Calculated properties

| Crystal | Space group | System | Method | Remark | Highest Γ-point phonon frequency [cm-1] | measured |
|---|---|---|---|---|---|---|
| AlBiMg2O6 | R3 | - | PBEsol | without LO-TO splitting | 634 | - |
| rutile SnO2 | P42/mnm | +3% biaxial strain in the (100) plane, other dimensions held | PET-OMAD-S+D3(BJ) (machine-learned potential) | without LO-TO splitting | 673 | unstrained SnO2 (rutile, P42/mnm): highest zone-centre phonon = 776 cm⁻¹ (B2g Raman) |
| AcAg2BS4 | I222 | -3.6% uniaxial strain along [100], other dimensions held | PET-OMat-S (machine-learned potential) | without LO-TO splitting | 639 | - |
| SrB2PtO6 | R-3 | at 6 GPa | PBEsol | without LO-TO splitting | 1296 | - |